* Cu2ZnSiTeSe3 (P1), (1-11) surface: r2SCAN+rVV10 (remark: from the mean of two faces 0.8 eV apart; a learned potential puts a cut that couldn't be used 0.11 J/m² lower) ionization potential (semilocal DFT) 5.67 eV, CBM depth below vacuum (semi-local functional) 4.45 eV
* tetragonal Cu2BeSiS4(100) slab (No. 82): r2SCAN+rVV10 ionization potential (semilocal DFT) 6.31 eV, CBM depth below vacuum (semi-local functional) 4.20 eV
* monoclinic Ag2HgGeS4(010) slab (No. 7), atoms: as cut: r2SCAN+rVV10 ionization potential (semilocal DFT) 5.47 eV, CBM depth below vacuum (semi-local functional) 4.61 eV
* tetragonal Zn3BeSe4(110) slab (No. 121), against: TiO2: r2SCAN+rVV10 ionization potential (semilocal DFT) 5.99 eV, CBM depth below vacuum (semi-local functional) 3.43 eV
* behierite (TaBO4), (100)-oriented surface, against: InP: r²SCAN ionization potential (semilocal DFT) 8.18 eV, CBM depth below vacuum (semi-local functional) 4.14 eV
* orthorhombic Hg2CdSeS2(100) slab (No. 36), atoms: as cut: r2SCAN+rVV10 ionization potential (semilocal DFT) 5.55 eV, CBM depth below vacuum (semi-local functional) 5.30 eV
* rhombohedral Sn3WO6(12-32) slab (No. 148): r²SCAN (remark: a learned potential puts a cut that couldn't be used 0.24 J/m² lower) ionization potential (semilocal DFT) 5.02 eV, CBM depth below vacuum (semi-local functional) 4.26 eV
* LiNbO3-type MgSnO3(11-20) slab, against: GaN: r2SCAN+rVV10 ionization potential (semilocal DFT) 8.32 eV, CBM depth below vacuum (semi-local functional) 5.11 eV
* NaGaO2 (Pna21), (100) surface, atoms: as cut: r2SCAN+rVV10 ionization potential (semilocal DFT) 6.62 eV, CBM depth below vacuum (semi-local functional) 3.10 eV
* Ba3In2O6 (I4/mmm), (001) surface, against: water: r2SCAN+rVV10 ionization potential (semilocal DFT) 4.47 eV, CBM depth below vacuum (semi-local functional) 3.14 eV
* tetragonal TiGeO4(110) slab (No. 113): r2SCAN+rVV10 ionization potential (semilocal DFT) 7.87 eV, CBM depth below vacuum (semi-local functional) 5.91 eV
* triclinic SrY2Si3O10(100) slab (No. 2): r2SCAN+rVV10 ionization potential (semilocal DFT) 7.99 eV, CBM depth below vacuum (semi-local functional) 2.28 eV
* Pt4Te3I4 (P-1), (011) surface: r2SCAN+rVV10 ionization potential (semilocal DFT) 5.61 eV, CBM depth below vacuum (semi-local functional) 4.88 eV
* rhombohedral Hg3(BO3)2(11-20) slab (No. 167): r2SCAN+rVV10 ionization potential (semilocal DFT) 7.48 eV, CBM depth below vacuum (semi-local functional) 4.55 eV